First-principles data

vdW-DF-cx gives a neutral barium vacancy in Ba2Cu4SnGe3 (space group P-4m2, #115) (supercell size: 30 atoms) a DOS within ~0.4 eV of E_F of 0.502 states/eV per atom.

r2SCAN predicts that a neutral V vacancy (8-fold site) in V3Pd2 (space group I4/mmm) (25-atom cell) has a DOS within ~0.4 eV of E_F of 0.862 states/eV per atom.

PBEsol predicts that Co3Cu5 (space group P2/m, #10) has a DOS within ~0.4 eV of E_F of 0.832 states/eV per atom, a DOS spin polarization near E_F of -59.54 % and a largest on-site spin moment of 1.645 μB.

r2SCAN+SOC gives a neutral Cu-on-Rh antisite (4-fold site) in Sc2Rh5CuB2 (space group P4/mbm) (40-atom cell) a DOS within ~0.4 eV of E_F of 0.449 states/eV per atom.

vdW-DF2 gives 1T-titanium diselenide a DOS within ~0.4 eV of E_F of 0.358 states/eV per atom.

HSE06 predicts that a neutral native nickel interstitial in SrMoNiP2 (space group I-4m2, #119) (supercell size: 25 atoms) has a DOS within ~0.4 eV of E_F of 0.358 states/eV per atom.

HISS predicts that a neutral native germanium interstitial in MgLa2Ni4Ge3 (space group P-4m2, #115) (supercell size: 30 atoms) (remark: doubtful: a label or description may not fit the structure that was computed) has a DOS within ~0.4 eV of E_F of 0.397 states/eV per atom.

r2SCAN predicts that substitutional iron on the palladium site (11-fold site) in palladium silicide (space group P31m, #157) (sublattice concentration 1/18) has a DOS within ~0.4 eV of E_F of 0.245 states/eV per atom, a DOS spin polarization near E_F of -21.46 %, a net spin magnetisation per cell of 2.476 μB and a largest on-site spin moment of 2.638 μB.

r2SCAN predicts that a neutral molybdenum vacancy in MoPd2Au2 (space group P-3m1, #164) (supercell size: 35 atoms) has a DOS within ~0.4 eV of E_F of 0.546 states/eV per atom.

PBEsol predicts that a neutral interstitial copper atom in silver trifluoride (space group Im-3, #204) (supercell size: 32 atoms) has a DOS within ~0.4 eV of E_F of 0.300 states/eV per atom.

optB86b-vdW+U predicts that a neutral O vacancy (next to 1 Cu and 2 Ir) in IrCuO4 (space group I41md) (24-atom cell) has a DOS within ~0.4 eV of E_F of 0.587 states/eV per atom.

r2SCAN gives a neutral Zn-on-Zr antisite (next to 1 Hf, 12 Zn and 3 Zr) in HfZr2NbZn8 (space group Cm) (36-atom cell) a DOS within ~0.4 eV of E_F of 0.735 states/eV per atom.

TM gives A15 V3Sn (space group Pm-3n, #223) a DOS within ~0.4 eV of E_F of 1.335 states/eV per atom.

r2SCAN+rVV10+SOC predicts that SrFeRhAs2 (space group I-4m2, #119) has a DOS within ~0.4 eV of E_F of 0.461 states/eV per atom.

HSE06 predicts that substitutional phosphorus on the nitrogen site (site 2 of 4) in Ti2W5C3N4 (space group P3m1, #156) (P doping level: 8.33%) has a DOS within ~0.4 eV of E_F of 0.268 states/eV per atom.

r2SCAN gives a neutral silicon vacancy (site 7 of 8) in TiPt4Pd3Si8 (space group Pm, #6) (supercell size: 32 atoms) a DOS within ~0.4 eV of E_F of 0.362 states/eV per atom.

HISS+SOC gives Sc3Au2Al4 (space group C2/m, #12) a DOS within ~0.4 eV of E_F of 0.404 states/eV per atom.

rVV10 gives a neutral selenium vacancy (site 5 of 8) in TaSnPt2Se8 (space group Pm, #6) (supercell size: 24 atoms) a DOS within ~0.4 eV of E_F of 0.356 states/eV per atom.

r2SCAN+rVV10 predicts that Zn substituting for Pt in Ir2Pt (space group Cmcm) (1 in 12) has a DOS within ~0.4 eV of E_F of 1.066 states/eV per atom.

rVV10 gives neutral antisite tin on the hafnium sublattice in HfSnSe2Te2 (space group P-3m1, #164) (supercell size: 24 atoms) a DOS within ~0.4 eV of E_F of 0.306 states/eV per atom.

r2SCAN+SOC predicts that substitutional copper on the silver site (site 2 of 2) in Ag3SnSe4 (space group I-42m, #121) (sublattice concentration 1/12) has a DOS within ~0.4 eV of E_F of 0.534 states/eV per atom.

PBEsol predicts that a neutral vanadium vacancy (14-fold site) in V5GaB2 (space group I4/mcm, #140) (supercell size: 32 atoms) has a DOS within ~0.4 eV of E_F of 0.605 states/eV per atom.

LDA predicts that δ-vanadium nitride has a DOS within ~0.4 eV of E_F of 0.805 states/eV per atom.

r2SCAN gives Mg substituting for Ag (next to 10 Ag and 2 Sn) in Ag5Sn (space group R32) (1 in 20) a DOS within ~0.4 eV of E_F of 0.256 states/eV per atom.